DFT results

Within HSE06 hybrid DFT, interstitial carbon near the interfaces of SiO₂ on the polar basal faces of 4H-SiC (0.7 Å into the 4H-SiC from interface 2, the C face, (000-1), of 4H-SiC against SiO2, bonded to 1 C + 3 Si at charge +2, bonded to 1 C + 1 H + 2 Si at charge -2) (remark: one site in one model; this method missed its lab check) is found to have a vertical transition level for charge +2 to +1 above the VBM of 4H-SiC of 1.36 eV, an energy gained by relaxing the defect in charge state +1 from the geometry of charge state +2 of 0.82 eV, a vertical transition level for charge +1 to +2 above the VBM of 4H-SiC of -0.01 eV, an energy gained by relaxing the defect in charge state +2 from the geometry of charge state +1 of 0.55 eV and a 1D configuration coordinate offset ΔQ, charge states +2/+1 of 1.8 amu^½ Å.

the hydrogen interstitial (H_i) in the vicinity of the Al₂O₃–4H-SiC(0001) interface (4.9 Å into the amorphous Al2O3 from interface 1, the Si face, (0001), of 4H-SiC against Al2O3, bonded to 1 O at charge +1, bonded to 2 Al at charge -1) was studied in HSE06 hybrid DFT (remark: one site in one model; a metastable level; its depth differs with its charge; this method missed its lab check; includes rebonding), where its vertical transition level for charge 0 to -1 above the VBM of 4H-SiC equals 2.92 eV, its energy gained by relaxing the defect in charge state -1 from the geometry of charge state 0 equals 2.73 eV and its 1D configuration coordinate offset ΔQ, charge states 0/-1 equals 9.4 amu^½ Å.